First-principles data

Q: What does HSE06 give for a Co_Mn center in Cu2InMnSe4 (space group I-42m, tetragonal) (site fraction 1/4)?
A: The net spin moment of the cell is 14 μB and the largest spin moment on one atom is 4.387 μB.

Task: estimate the LDA result for Fe3Nb3SO11 (space group P1, triclinic) (widely separated impurity pair) (remark: not the ground state; doubtful: the moment doesn't fit the electron count, so bands are partly filled on this k-mesh).
Answer: net spin moment of the cell 27.38 μB and largest spin moment on one atom 3.786 μB

Task: estimate the r²SCAN result for a Be_Bi center in Bi2Ge3O9 (space group P6_3/m, hexagonal) (site fraction 1/4) (remark: doubtful).
Answer: net spin moment of the cell 0.513 μB and largest spin moment on one atom 0.036 μB

Q: What does TASK give for an Au_V center (10-fold site) in SrV3O7 (space group Pmmn, orthorhombic) (with 16.7% gold)?
A: The net spin moment of the cell is 4 μB and the largest spin moment on one atom is 1.117 μB.

Task: estimate the optB88-vdW result for a neutral As vacancy (next to 2 Al, 1 Ga and 1 In) in In3Ga2Al3As8 (space group P222) (32-atom cell) (remark: doubtful).
Answer: net spin moment of the cell 0.261 μB and largest spin moment on one atom 0.053 μB

Q: What does r2SCAN+rVV10 give for Mn3Al10 (space group P63/mmc)?
A: The net spin moment of the cell is 10.65 μB and the largest spin moment on one atom is 2.090 μB.

Q: What does GGA-PBEsol give for a neutral Mg vacancy (site 1 of 2) in Mg2ZrSnO6 (space group R3) (40-atom cell)?
A: The net spin moment of the cell is 2 μB and the largest spin moment on one atom is 0.217 μB.

Task: estimate the GGA-PBEsol result for a Sb_Te center in Na5CuO2Te (space group P4/mmm, tetragonal) (site fraction 1/4) (remark: doubtful).
Answer: net spin moment of the cell 0.333 μB and largest spin moment on one atom 0.162 μB

Q: What does LDA give for Sb substituting for Te in YSiTe3 (space group P-31m) (1 in 18)?
A: The net spin moment of the cell is 1 μB and the largest spin moment on one atom is 0.521 μB.

Task: estimate the GAM result for a S_F center (next to 1 Zn) in Fr2ZnF4 (space group I4/mmm, tetragonal) (site fraction 1/20).
Answer: net spin moment of the cell 1 μB and largest spin moment on one atom 0.542 μB

Q: What does TPSS give for a vanadium-on-copper substitution in 3R β-CuCNS (space group R3m, rhombohedral) (with 25% vanadium)?
A: The net spin moment of the cell is 4 μB and the largest spin moment on one atom is 2.133 μB.

Q: What does GGA-PBEsol give for a neutral v_Cu center in Na2CuAs (space group Cmcm, orthorhombic) (supercell size: 32 atoms) (remark: doubtful)?
A: The net spin moment of the cell is 0.206 μB and the largest spin moment on one atom is 0.025 μB.

Task: estimate the r²SCAN result for a Sn_Zn center in stannite-type Cu2ZnSiTe4 (site fraction 1/4) (remark: doubtful).
Answer: net spin moment of the cell 0.222 μB and largest spin moment on one atom 0.030 μB

Q: What does GGA-PBEsol give for a N_O center (site 4 of 4) in ordered Mg0.25Zn0.75O (space group Pm, monoclinic) (with 6.25% nitrogen)?
A: The net spin moment of the cell is 0.999 μB and the largest spin moment on one atom is 0.324 μB.

Q: What does r²SCAN give for a neutral Sr vacancy in Sr2MnS2F2 (space group P-4m2) (28-atom cell) (remark: doubtful)?
A: The net spin moment of the cell is 0.139 μB and the largest spin moment on one atom is 3.769 μB.

Q: What does GGA-PBEsol give for a neutral Mg vacancy (site 1 of 3) in Mg5Ni3O8 (space group R-3m) (32-atom cell)?
A: The net spin moment of the cell is 9.999 μB and the largest spin moment on one atom is 1.497 μB.

Task: estimate the GGA-PBEsol result for a neutral Ge_i center in RbGeVCl6 (space group P312, trigonal) (supercell size: 27 atoms).
Answer: net spin moment of the cell 8 μB and largest spin moment on one atom 2.252 μB

Task: estimate the PBEsol+SOC result for a neutral v_H center in H4NI (space group P4/nmm, tetragonal) (supercell size: 48 atoms).
Answer: net spin moment of the cell 0.983 μB, largest spin moment on one atom 0.334 μB and largest orbital moment on one atom, in size 0.078 μB

Task: estimate the r2SCAN+rVV10 result for a neutral Ag vacancy in Rb2AgCrCl6 (space group Fm-3m) (40-atom cell).
Answer: net spin moment of the cell 11 μB and largest spin moment on one atom 2.840 μB

Task: estimate the r²SCAN result for a Cr_Cd center in CdSiP2 (space group I-42d, tetragonal) (site fraction 1/10).
Answer: net spin moment of the cell 4 μB and largest spin moment on one atom 3.446 μB

Q: What does LDA give for a Rb_Ba center (site 1 of 2) in Ba4GaTaO8 (space group Cmmm, orthorhombic) (with 25% rubidium)?
A: The net spin moment of the cell is 1 μB and the largest spin moment on one atom is 0.281 μB.

Task: estimate the SCAN+rVV10 result for As substituting for O in rhombohedral LaAlO3 (space group R-3c) (1 in 24).
Answer: net spin moment of the cell 1 μB and largest spin moment on one atom 0.324 μB

Task: estimate the HSE06 result for a neutral v_Ni center (next to 4 Co, 4 Mn and 4 Ni) in Mn2Co3Ni3 (space group P4mm, tetragonal) (supercell size: 32 atoms).
Answer: net spin moment of the cell 62.15 μB and largest spin moment on one atom 3.934 μB

Task: estimate the HSE06 result for a neutral Rb vacancy in RbFeSe2 (space group C2/c) (32-atom cell) (remark: doubtful).
Answer: net spin moment of the cell 0.494 μB and largest spin moment on one atom 3.632 μB

Task: estimate the GGA-PBEsol result for Ba substituting for K in KGaH (space group C2/m) (1 in 24) (remark: doubtful).
Answer: net spin moment of the cell 0.225 μB and largest spin moment on one atom 0.008 μB

Task: estimate the GAM result for a Zn_Co center in Sr2CoNbO6 (space group Fm-3m, cubic) (site fraction 1/4) (remark: doubtful: the cells may be in different spin or electronic states, so their differences needn't come from the stated change).
Answer: net spin moment of the cell 13 μB

Task: estimate the r²SCAN result for P substituting for C (site 6 of 8) in TiSi7C8 (space group Cm) (1 in 16).
Answer: net spin moment of the cell 0.938 μB and largest spin moment on one atom 0.325 μB

Task: estimate the r²SCAN result for a N_C center in CsC2O2 (space group C2/m, monoclinic) (site fraction 1/16).
Answer: net spin moment of the cell 1 μB and largest spin moment on one atom 0.202 μB

Task: estimate the OFR2 result for an Ag_K center in KFeO2 (space group I-42d, tetragonal) (site fraction 1/8).
Answer: net spin moment of the cell 0.000 μB and largest spin moment on one atom 3.551 μB

Task: estimate the r2SCAN+rVV10 result for a F_O center (site 2 of 2) in a sheet of MoO2Cl2 (site fraction 1/8).
Answer: net spin moment of the cell 1 μB

Q: What does WC give for a Hg_Al center in normal spinel MgAl2O4 (site fraction 1/16)?
A: The net spin moment of the cell is 1 μB and the largest spin moment on one atom is 0.190 μB.

Task: estimate the LDA result for a Na_Ga center in hexagonal GaN (site fraction 1/18).
Answer: net spin moment of the cell 2 μB and largest spin moment on one atom 0.139 μB